Cd4HgTe5 (Imm2) by DFT (PBEsol) → hole effective mass (harmonic mean over directions) 0.080 m₀
MgHfSi2O7 (C2, No. 5), +1.2% (010) biaxial strain by DFT (PBEsol) (remark: doubtful) → hole effective mass (harmonic mean over directions) 2.442 m₀